monoclinic BaBiO$_{3}$ [C2/m, #12], uniaxial strain ε = -0.5% along [010]; PET-OMAD-S (machine-learned potential); E(ε) − E(0): 0.165 meV per atom; tension-positive uniaxial stress: -0.640 GPa
h-BN [P63/mmc], +3.6% uniaxial strain along [1-100]; r2SCAN+rVV10; E(ε) − E(0): 29.54 meV per atom; tension-positive uniaxial stress: 29.64 GPa